When BeZnSi2P4 [I-4] is calculated with r2SCAN, the constant-volume specific heat capacity at 298 K is 0.621 J/(g K).

We ran r²SCAN+U on Mg7 Ni1 O16 Si4 [P-1] and found that its constant-volume specific heat capacity at 298 K is 0.786 J/(g K).

We ran r²SCAN+rVV10 on stannite Ag2CdSnS4 and found that its constant-volume specific heat capacity at 298 K is 0.321 J/(g K).

We ran r2SCAN on As2 Hf3 Ni4 Sb2 [I-42m] and found that its constant-volume specific heat capacity at 298 K is 0.222 J/(g K).

We ran r2SCAN on La3AgSnS7 [P63] and found that its constant-volume specific heat capacity at 298 K is 0.320 J/(g K).

We ran r²SCAN+rVV10 on Ba1 S3 Sn2 [P2_1/m] and found that its constant-volume specific heat capacity at 298 K is 0.301 J/(g K).

When Ga1 O3 Sc1 [R-3] is calculated with r2SCAN, the constant-volume specific heat capacity at 298 K is 0.580 J/(g K).

When Ba1 Na1 P1 [P-62m] is calculated with r²SCAN+rVV10, the constant-volume specific heat capacity at 298 K is 0.374 J/(g K).